We ran PBE on HfNb3O8 (hafnium niobium oxide) [C222, no. 21] and found that its ΔHf is -2.7 eV atom⁻¹.

We ran SevenNet-0+D3(BJ) (machine-learned potential) on cubic zirconium oxide sulfide and found that its ΔHf is -2.6 eV atom⁻¹.

We ran PET-MAD-S 1.6 (machine-learned potential) on Sn5Ge3Si2 [Cm] and found that its ΔHf is 0.1 eV atom⁻¹.

We ran r2SCAN+D3(BJ) on InAl2N3 (indium aluminum nitride) [Cm, no. 8] (remark: doubtful: it includes the strain energy of another functional's geometry) and found that its ΔHf is -1.1 eV atom⁻¹.

When MgCdAl2In2S8 [Imm2] is calculated with PBE, the ΔHf is -0.9 eV atom⁻¹.

We ran SCAN on AlIn5PAs5 [Pm] (remark: doubtful: it includes the strain energy of another functional's geometry) and found that its ΔHf is -0.4 eV atom⁻¹.

We ran PBE+D3(BJ) on ordered SnS1.25Se0.75 [Pm, no. 6] and found that its ΔHf is -0.5 eV atom⁻¹.

We ran AM05 on PbCdSnTe3 (lead cadmium tin telluride) [P3m1, no. 156] (remark: doubtful: it includes the strain energy of another functional's geometry) and found that its ΔHf is -0.3 eV atom⁻¹.

We ran PET-MAD-S 1.6+D3(BJ) (machine-learned potential) on In6Ga6As2PSb9 [P1] and found that its ΔHf is -0.2 eV atom⁻¹.

We ran SCAN on a sheet of CdTeMoO6 [P-42_1m, no. 113] (1L) (remark: doubtful: it includes the strain energy of another functional's geometry) and found that its ΔHf is -1.7 eV atom⁻¹.

We ran PBE on SnSe2O6 [P2_1/c, no. 14] (remark: doubtful: it includes the strain energy of another functional's geometry) and found that its ΔHf is -1.0 eV atom⁻¹.

We ran LDA on V2Mo8Ge3Si3 [C2] (remark: doubtful: it includes the strain energy of another functional's geometry) and found that its ΔHf is -0.4 eV atom⁻¹.

We ran MACE-MPA-0 (machine-learned potential) on Sn2Ge3Si7 [P3m1, no. 156] and found that its ΔHf is 0.1 eV atom⁻¹.

We ran LDA on a sheet of SnPt2Se6 (tin platinum selenide) [C2/m, no. 12] (1L) (remark: doubtful: it includes the strain energy of another functional's geometry) and found that its ΔHf is -0.3 eV atom⁻¹.

When Cr3InO4Cl4 [Pmm2, no. 25] is calculated with rVV10, the ΔHf is -1.7 eV atom⁻¹.

When SnSi11 (tin silicide) [Cm, no. 8] is calculated with PET-OMAD-S (machine-learned potential), the ΔHf is 0.0 eV atom⁻¹.